First-principles data

A surface Pt atom (bonded to 9 Pt, and to Cl of the adsorbate; level with the adsorbate-free surface's top heavy atom) beside reacted SiHCl3 (split into Cl3Si (on Pt) and H (on Pt)) on pristine Pt(111) (coverage 0.94 per nm²) was studied in RPBE ΔSCF on r²SCAN+rVV10 geometries (remark: its lab check passed, but had no case like this; other products may be lower), where its Pt 4f7/2 core-level binding energy relative to EF (calibrated against one experimental peak) equals 70.84 eV and its Pt 4f7/2 BE shift from the substrate signal equals -0.22 eV.